DFT results

With HSE06, we obtain for Cu4CoSn2S7 (space group C2) (remark: not the ground state) a hole effective mass m_h* harmonically averaged over directions of 0.379 m_0 and a maximum site-projected spin moment of 2.554 Bohr magnetons.
Calculations on NaFrH2 (space group P4/nmm) with MS-PBEl yield a hole effective mass m_h* harmonically averaged over directions of 1.558 m_0.
With r2SCAN+D3(BJ)-ATM, we obtain for a nanosheet of Pd2GeO6 (space group C2/m) (1-layer slab) a hole effective mass m_h* harmonically averaged over directions of 3.221 m_0.
Calculations on Sr2Ba2SeTe3 (space group Cmmm) with HSEsol yield a hole effective mass m_h* harmonically averaged over directions of 0.399 m_0.
Calculations on Ge2SeTe (space group Pmc21) with GLLB-SC yield a hole effective mass m_h* harmonically averaged over directions of 0.554 m_0.
Calculations on a nanosheet of PtSnO4 (space group C2/m) (number of layers: 3) with OFR2 (remark: doubtful) yield a hole effective mass m_h* harmonically averaged over directions of 2.256 m_0.
With HLE17, we obtain for Ca4SiGeO8 (space group Cmmm) (remark: doubtful) a hole effective mass m_h* harmonically averaged over directions of 1.562 m_0.
Calculations on Bi3AgO4Br2 (space group Amm2) with HSE06 (remark: doubtful) yield a hole effective mass m_h* harmonically averaged over directions of 3.946 m_0.